Simulation summary

According to r²SCAN, the complex formed by substitutional sulfur on the oxygen site and a vacant oxygen site in monoclinic hafnium oxide in P2₁/c, No. 14 (charge state -2, at the O site coordinated by 3 Hf at 2.04–2.14 Å) has a net Bader charge of one oxygen atom located 3.9 Å from the centre of the defect of -1.31 e, a net Bader charge of one hafnium atom located 4.2 Å from the centre of the defect of 2.55 e, a net Bader charge of one oxygen atom located 4.2 Å from the centre of the defect of -1.31 e and a net Bader charge of one hafnium atom located 4.4 Å from the centre of the defect of 2.63 e.